Calculated properties

amorphous In-Ga-Zn-O (In:Ga:Zn = 1:3:2), O atom (neighbours Ga at 1.90 Å (which has 4 O), Zn at 2.07 Å (3 O), In at 2.08 Å (6 O), In at 2.42 Å (5 O); 3.24 Å from the defect) at an O vacancy (charge +1; the missing O was bonded to 2 In, 1 Ga and 1 Zn; nearest metals In at 2.1 Å, Zn at 2.2 Å, In at 2.4 Å, Ga at 3.0 Å and Zn at 3.1 Å); DFT-r2SCAN (remark: a learned potential made the glass; this form is never the stable one in HSE06); s-orbital spin population in the atom's PAW sphere: 0.009 electrons; l = 1 projected spin population in the atom's PAW augmentation sphere: 0.046 electrons
cyclopentadienyl on Al₃Sc(111) with mixed Al–Sc termination, surface cell area 2.03 nm²; r2SCAN+rVV10//rev-vdW-DF2 (remark: not checked against measurements; the surface itself rearranges; at best metastable in rev-vdW-DF2; a forced packing, past saturation); adlayer formation energy per adsorbate at 3.9/nm², with gaseous CH₄ and H₂ as reference states: 5.89 eV
hcp Ru Σ7 (21-30)[0001] symmetrical tilt grain boundary with Al impurity, A = 0.61 nm² per solute; RPBE (remark: only its sign in r2SCAN was checked against measurements; the host has moments that may be an artifact); Rice-Wang change in cleavage work per impurity atom (negative when embrittling), impurity at its minimum-energy site on either cleaved surface: -0.62 eV
low-density a-InGaZnO₄ (ρ = 4.75 g/cm³), O atom (neighbours Ga at 1.83 Å (which has 4 O), Zn at 2.03 Å (4 O), In at 2.17 Å (5 O)), quenched sample no. 7, free of defects; LAK ΔSCF on r2SCAN geometries (remark: not checked against measurements; a learned potential made the glass); ΔBE(O 1s) relative to the O mean in the defect-free film: 0.07 eV
unpassivated silicon (100) in the p(2×2) tilted-dimer structure, Si atom (bonded to 4 I) of intact adsorbed SiI4, surface coverage 0.85 nm⁻²; r2SCAN ΔSCF on r2SCAN+rVV10 geometries (remark: not checked against measurements; at best metastable, as a reacted form is lower); initial-state term of ΔEB(Si 2p3/2) relative to Si attached to 4 I in SiI₄ gas: 0.43 eV
body-centered cubic tungsten, vacancy-assisted diffusion of substitutional Cu on W sites, path: the lowest for long-range travel; RPBE (remark: the same calculation in PBEsol missed its lab check); migration volume (positive if pressure raises the barrier): 0.2 Å^3; biaxial strain sensitivity of the activation energy for migration, (110) plane, tension positive, signed minimum over orientations: -55 meV/%; strain derivative of the migration barrier for biaxial strain in the (110) plane (tensile positive), maximum over orientations: 41 meV/%; smallest signed change in migration barrier per unit tensile strain over all orientations, uniaxial stress along [100]: -10 meV/%; highest change in migration barrier per unit tensile strain over all orientations, uniaxial stress along [100]: 3 meV/%
aluminum at a Σ5 (001) twist grain boundary in face-centered cubic rhodium, taking the place of rhodium atoms, 1.38 solute atoms per square nanometre; r2SCAN + Landauer transport (remark: this method missed its lab check on pure metals' clean boundaries; may not be converged); change in specific resistance relative to the clean grain boundary: 0.043 fΩ m²; resistance–area product (RA): 0.441 fΩ m²; average electron reflection coefficient: 51.2 %; Landauer conductance divided by cross-sectional area: 1.161 ×10¹⁵ S/m²
hydroxylated wurtzite ZnO(0001), with 5.6 bridging OH per nm², C atom (in C4H10Ga; bonded to 3 H and C; one of 2 alike) of the adsorbed product of the step O-H* + GaEt3 → O-GaEt2* + C2H6, coverage 0.92 per nm²; r2SCAN on r2SCAN+rVV10 geometries (remark: the slab has an unscreened polarization field; the product may have lower forms); Bader effective charge of carbon in the ground state: 0.05 e; Bader atomic charge q(C) in the core-hole final state, hole charge counted: -1.07 e; screening electrons gained by the adsorbate with the core hole (Bader count, which overstates charge transfer): 0.11; difference between the highest and lowest initial-state C 1s shifts of like atoms: 0.10 eV
SnO⁻ + F dissociation channel of isolated SnOF⁻; ωB97M-V//ωB97X-D3(BJ) (remark: not checked against measurements); dissociation energy at 0 K: 5.44 eV
dimerized Ge(100) slab (2×1 reconstruction, one terminal H per dimer atom), band of the symmetric N-C stretch of CH3 bonded to N (mixed with the rock of CH3 bonded to N; one mode per cell) at the reacting site after the step Ge-H* + SiMe3(NMe2) → Ge-NMe2* + SiHMe3, cell area 1.3 nm²; rev-vdW-DF2 (remark: not checked against measurements; the product may have lower forms); infrared band strength per cell for out-of-plane polarisation: 18 km/mol
a vacancy of Ti in amorphous TiSi, mean over sites; PBEsol on r2SCAN geometries (remark: not checked against measurements; a learned potential made the glass; sites were chosen for an easy hop of the host's atom); Em (adjacent Ti atom into the vacancy): 0.89 eV
Cl substituting for Cu at the (101)[010] symmetric tilt grain boundary in θ-CuAl2, one solute atom per 0.92 nm²; DFT-r2SCAN (remark: not checked against measurements; a lower structure of the clean boundary exists; the solute relaxes over 1 Å off that site); minimum segregation energy over all sites, relative to a substitutional site in bulk CuAl₂ (negative if bound): -1.21 eV
bare Mo(110) slab, S atom (bonded to 4 Mo of the surface) of reacted SF6 (split into S (on Mo) and 6 × F (on Mo)), surface coverage 0.89 nm⁻²; PBEsol ΔSCF on r2SCAN+rVV10 geometries (remark: its lab check passed, but had no case like this; other products may be lower); sulfur 2p3/2 electron binding energy below the Fermi level after calibration against a single experimental peak: 161.74 eV
a-SiN:H ([H] = 20 at.%, cell composition Si₄₄N₆₂H₂₆), one NH3 molecule; r2SCAN+rVV10 (remark: not checked against measurements; the glass is a bond-switching model; for the intact gas, which may also react with the glass; in some cells counted from a lower form of the glass); binding energy at the deepest site in the host (free gas as zero, negative if bound, median across 5 cells): -0.82 eV; dissolution energy at the most favorable site including zero-point energy (referenced to the free gas, negative for binding, median across 5 cells): -0.69 eV
Si–N bond scission by H₃PO₄ in water for the SiH₂(NH₂)–NHSiH₃ cluster model of H-rich SiN_x or polysilazane, 3 added explicit waters, c(etchant) = 1 mol/L, along the associative path; LC-ωPBE-D3(BJ)/SMD//B3LYP-D4 (remark: this method missed its lab check; no saddle was found, so a constrained structure stands in for it); free energy of the third transition state (Si-N bond breaking) with respect to the isolated reactants at 25 °C: -10.1 kJ/mol
non-crystalline Al₂O₃ layer over a non-crystalline Si₃N₄ underlayer, N atom (bonded to 3 Si at 1.69 to 1.71 Å; 1.2 Å into the amorphous Si3N4 from the interface) in a stack; DFT-HSE06 (remark: one small model of the interface); ground-state IAO charge of N: -1.12 e
zinc-blende SiGe (space group F-43m), interstitial Ca, an ordered alloy, in the lowest form on its migration path; DFT-HSE06 (remark: not checked against measurements); diagonal component of the isotropic elastic dipole tensor, P11 = P22 = P33 (charge state +2, EF at VBM, positive for lattice expansion): 14.2 eV
organosilica glass (SiCOH) with Si:CH3 = 3:1 (model composition Si₃₀C₁₀O₅₅H₃₀), one HF molecule, single-cell bottleneck, center-to-nearest-atom distance 1.54 Å in the pristine glass, closest approach 2.21 Å between H and O; transition-state theory on r2SCAN+rVV10 (remark: not checked against measurements; the glass is a bond-switching model; may hold only below about 10^3 Pa; uncertain by an order of magnitude or more; a real film may be far more permeable); log10(P in mol/m/s/Pa) for the given cell, dilute-gas regime, 25 °C: -13.7
gas-phase dissociative electron attachment e⁻ + GaMe2Br → GaMe2⁻ + Br; PBE0-D3(BJ)//ωB97X-D3(BJ) (remark: not checked against measurements); thermodynamic energy threshold E_thr at 0 K: 3.22 eV
3C-silicon carbide, Cr-for-Si substitution (Cr_Si), most favourable atomic arrangement for each defect charge; DD-r2SCAN (remark: not checked against measurements); donor level (+/0) above Ev: 0.23 eV; shift per unit pressure of the (+1/0) defect level measured from the valence band edge, ET − EV: 12 meV/GPa; pressure derivative of the (+1/0) level depth below the conduction-band minimum: -14 meV/GPa [observed: SiC (4H, P63mc): defect level below the conduction band 0.15 eV (for Cr, donor)]
hafnon (hafnium silicate), B–F defect pair (B_Si–F_O), charge 0, Cs symmetry, atom: the defect's F, with 2 Hf, 1 B and 2 O as neighbours; DFT-r2SCAN; Einstein wavenumber ν̃_E in the stiffest direction with the remaining atoms held fixed: 468 cm⁻¹; Einstein-oscillator wavenumber ν̃_E for one atom vibrating along its second-stiffest axis in an otherwise rigid lattice: 350 cm⁻¹; lowest principal Einstein frequency of the atom with the rest of the lattice held fixed: 198 cm⁻¹
amorphous In-Ga-Zn-O (In:Ga:Zn = 2:1:1), O atom (bonded to 3 In; 3.04 Å from the defect) at interstitial H (charge -1; as H on metal; nearest metals Ga at 1.8 Å, In at 2.0 Å, Zn at 2.5 Å, In at 3.1 Å and Ga at 3.2 Å); LAK on r2SCAN geometries (remark: such values missed their lab check; a learned potential made the glass; usually not the lowest form at this charge); ¹⁷O C_Q: 4.97 MHz
amorphous gallium zinc oxide with an atomic Ga:Zn ratio of 5:1, O atom (neighbours Ga at 1.86 Å (which has 4 O), Zn at 1.94 Å (4 O), Ga at 2.03 Å (4 O); 2.26 Å from the defect) at an O vacancy holding two H (charge +1; as one H on metal and a hydroxyl; the missing O was bonded to 3 Ga; nearest metals Ga at 1.8 Å, Ga at 1.9 Å, Ga at 2.3 Å, Zn at 2.8 Å and Ga at 3.0 Å); HSE06 on r2SCAN geometries (remark: a learned potential made the glass; this form is never the stable one in HSE06); s-orbital spin population in the atom's PAW sphere: 0.010 electrons; l = 1 projected spin population in the atom's PAW augmentation sphere: 0.065 electrons
H_O (one H on an O site) in amorphous In-Ga-Zn oxide with In:Ga:Zn = 5:1:3, H bound to a pair of In atoms at distances of 1.85 and 2.17 Å, q = +1, no O closer to H than the one at 2.79 Å; DFT-r2SCAN (remark: a learned potential made the glass; this method's wavenumbers just missed their lab check); highest harmonic wavenumber of H: 1419 cm⁻¹; net charge on H by Bader partitioning: -0.47 e